Simulation summary

formula; space group; case; functional; remark; result; expt.
monoclinic ZrSnSSe3; Pm; ultrathin sheet, N = 2 layers; r2SCAN+D3(BJ); -; calculated band gap E_g 0.95 eV; -
orthorhombic Sb2OS2(1 1 0) surface; Cmc21; 7.4 Å thick film; DFT (PBEsol); -; IP 5.86 eV; -
trigonal GaAl3P2As2; P3m1; -; HSE06 hybrid DFT; -; "calculated width of the largest electronic gap close to E_F 2.099 eV; calculated energy of the lowest unoccupied state relative to the highest occupied state 2.099 eV"; -
monoclinic MoAs2(1 1 0) surface; C2/m; 9.1 Å thick film; r2SCAN meta-GGA; -; calculated band gap E_g 0.00 eV; bulk MoAs2 (C2/m): band gap = 0 eV (a metal, no gap)
orthorhombic HfTi2SiO8; Cmm2; Fe_Ti (site 2 of 2), on 1 of 4 sublattice sites; DD-r2SCANH; doubtful: the moment doesn't fit the electron count, so bands are partly filled on this k-mesh; "calculated width of the largest electronic gap close to E_F 0.843 eV; calculated energy of the lowest unoccupied state relative to the highest occupied state 0.000 eV; total spin moment m_s of the cell 3 Bohr magnetons; largest single-site spin moment (m_max) 2.935 Bohr magnetons"; -
orthorhombic Pd4Cd4Ag; Imm2; -; DFT (PBEsol); -; volume 16.7 A^3/atom; -
orthorhombic Mg3SSe2(0 1 0) surface; Immm; 10.7 Å thick film; HSE06 hybrid DFT; -; surface energy 0.36 J m-2; -
cubic TaSi(0 0 1) surface; P213; 10.0 Å thick film; BEEF-vdW; -; density of electronic states g(E) within roughly 0.2 eV on either side of the Fermi level 0.448 states/eV per atom; -
monoclinic Ca4PrB3O10; Cm; -; DFT (PBEsol); -; largest single-site spin moment (m_max) 1.868 Bohr magnetons; -
tetragonal Hf2TaNbC4; I4/mmm; Cl_C (next to 4 Hf, 1 Nb and 1 Ta), on 1 of 16 sublattice sites; r2SCAN+SOC; -; density of electronic states g(E) within roughly 0.4 eV on either side of the Fermi level 0.266 states/eV per atom; -
trigonal TaWN(11-20) surface; P3m1; 6.1 Å thick film; DFT (PBEsol); -; density of electronic states g(E) within roughly 0.2 eV on either side of the Fermi level 0.465 states/eV per atom; -
TiCuSn4; P4/mcc; -; r2SCAN meta-GGA; without LO-TO splitting; ω_max(Γ) 286 cm^-1; -